Computed values

compound & space group & method & result \\
\hline
GaRbTe$_{2}$ & I4/mcm & r²SCAN+rVV10 & m$_{n}$* parallel to the (001) plane 0.32 mₑ; effective mass of electrons along the crystallographic c axis 0.30 mₑ \\
SbSiTe3 & #148 & r²SCAN+rVV10 & m$_{n}$* parallel to the (001) plane 0.13 mₑ; effective mass of electrons along the crystallographic c axis 0.40 mₑ \\
As$_{2}$K$_{2}$Si & Ibam & r²SCAN+rVV10 & effective mass of electrons along the crystallographic c axis 0.54 mₑ; electron effective mass along a 0.83 mₑ; electron mass parallel to the b-axis 1.8 mₑ \\
CdCl$_{2}$H$_{2}$ & C2/m & r²SCAN+rVV10 & electron effective mass along a 0.47 mₑ; electron mass parallel to the b-axis 0.48 mₑ; effective mass of electrons along the crystallographic c axis 1.6 mₑ \\
BaBiLiS$_{3}$ & Pnma & r2SCAN meta-GGA & electron effective mass along a 0.17 mₑ; electron mass parallel to the b-axis 0.49 mₑ; effective mass of electrons along the crystallographic c axis 8.3 mₑ \\
CuGa$_{2}$GeO$_{6}$ & P1 & r2SCAN meta-GGA & electron effective mass along a direction 9° from [110] 2.1 mₑ; electron effective mass along a direction 17° from [10−1] 4.3 mₑ; conduction-band effective mass 23° off the ac-plane normal 30 mₑ \\
Tl2HgSiS4 & I-42m & r²SCAN+rVV10 & m$_{n}$* parallel to the (001) plane 0.99 mₑ; effective mass of electrons along the crystallographic c axis 0.23 mₑ \\
Na2Ag2CdCl6 & C2/m & r2SCAN meta-GGA & electron effective mass along a direction 6° from [101] 0.39 mₑ; electron mass parallel to the b-axis 0.41 mₑ; electron effective mass along a direction 4° from [10−1] 0.44 mₑ \\
FeCr2TiO6 & P1 & r²SCAN+U & electron effective mass along a direction 12° from [01−1] 3.8 mₑ; electron effective mass along a direction 5° from [011] 5.6 mₑ; effective mass of electrons at an angle of 8° to the normal of the (100) plane 10 mₑ \\
AlGaTe$_{4}$Zn & I-4 & r²SCAN+rVV10 & m$_{n}$* parallel to the (001) plane 0.40 mₑ; effective mass of electrons along the crystallographic c axis 0.26 mₑ \\
CsO$_{8}$PrW$_{2}$ & C2/c & r2SCAN meta-GGA & effective mass of electrons at an angle of 6° to the normal of the (100) plane 2.7 mₑ; effective electron mass at 6° to the c direction 3.1 mₑ; electron mass parallel to the b-axis 12 mₑ \\
GeNaS$_{7}$Sm$_{3}$ & P6$_{3}$ & r2SCAN meta-GGA & m$_{n}$* parallel to the (001) plane 1.2 mₑ; effective mass of electrons along the crystallographic c axis 0.64 mₑ \\